Calculations on monoclinic MgPd<sub>3</sub>Au (space group C2/c) with r²SCAN yield a bulk modulus K of 147 GPa. With r²SCAN, we obtain for InMoO3 (space group R3c) a bulk modulus K of 187 GPa. Calculations on spinel manganese(IV) oxide with r2SCAN+U yield a bulk modulus K of 112 GPa. In the lab, MnO2 (phase not stated) shows a bulk modulus of 340 GPa (polycrystal, adiabatic, Birch-Murnaghan fit, initial density 4.31 g/cm3, shock-wave Hugoniot). With r2SCAN+U, we obtain for hexagonal Fe<sub>2</sub>MoO<sub>6</sub> (space group P6<sub>3</sub>/mmc) a bulk modulus K of 95 GPa. With r2SCAN+U, we obtain for tetragonal BaYCuFeO<sub>5</sub> (space group P4mm) a bulk modulus K of 123 GPa. Calculations on orthorhombic Gd<sub>2</sub>CrNiSi<sub>4</sub> (space group Pmmn) with r²SCAN yield a bulk modulus K of 112 GPa. Calculations on orthorhombic Ta<sub>4</sub>CoN<sub>2</sub> (space group Cmcm) with r²SCAN yield a bulk modulus K of 288 GPa. Calculations on monoclinic Nb<sub>7</sub>Fe<sub>4</sub>Ge<sub>2</sub> (space group C2/m) with r²SCAN yield a bulk modulus K of 177 GPa.